First-principles data

transition-state theory on r2SCAN+rVV10 (no better than guessing on published processes) gives the initial uptake of tricarbonyl(2,3-dimethylbutadiene)ruthenium after the inhibitor acetic acid (100 Pa; a layer with a one-molecule gap in each cell wherever it stays) on adsorbate-free Ru(0001) against non-crystalline Si₃N₄ with 4.3 NH₂ and 4.3 NH per square nanometre (P_prec = 10 Pa) (remark: this method missed its lab check on sticking probabilities; first steps on ideal surfaces, not a film's selectivity; one patch of a glass that a learned potential made; the limits are for a further step that takes 1 s or no time; the slab has a lower form; this approach missed its lab check on selectivity; uptake on Ru(0001) is rough; uptake on Si3N4 is rough) a lower limit of log10 of the uptake-rate ratio Ru(0001)/Si₃N₄ at 150 °C of -6.4, a lower limit of log10 of the uptake-rate ratio Ru(0001)/Si₃N₄ at 250 °C of -5.2, an orders of magnitude by which uptake on Ru(0001) is faster than on Si₃N₄ at 150 °C, upper limit of -5.0 and an orders of magnitude by which uptake on Ru(0001) is faster than on Si₃N₄ at 250 °C, upper limit of -4.2.